{"formula": "low-density amorphous InGaZnO4 (5.53 g/cm³)", "case": "In atom (neighbours O at 2.15, 2.20, 2.23, 2.24 and 2.27 Å; H at 1.93 Å; nearest metal In at 3.15 Å; 1.93 Å from the defect) at interstitial H (charge -1; as H on metal; nearest metals In at 1.9 Å, In at 2.0 Å, In at 3.6 Å, In at 3.7 Å and In at 3.7 Å)", "xc": "r²SCAN", "remark": "not checked against measurements; a learned potential made the glass; usually not the lowest form at this charge; without the cell's charged background, about 0.2 eV higher per unit of positive charge; with the core hole its sign may differ", "initial-state In 1s binding-energy shift (relative to its element's mean in the defect-free film) [eV]": -0.04, "initial-state In 1s binding-energy shift (relative to the same atom without the defect) [eV]": 0.01}